First-principles data

compound; symmetry; functional; result
Na2SnBr4; Cmmm; rev-vdW-DF2; electron effective mass m* 0.53 m_0
In2Al2AsP3; R3m; HISS+SOC; calculated bandgap 1.72 eV